Crystal & Symmetry & Method & Energy of mixing from RbTlS and KTlS in the P3m1 structure [meV/atom] \\
\hline
rubidium potassium thallium sulfide (RbKTl$_2$S$_2$) & Pm, monoclinic & RPA@r2SCAN & -0.404 \\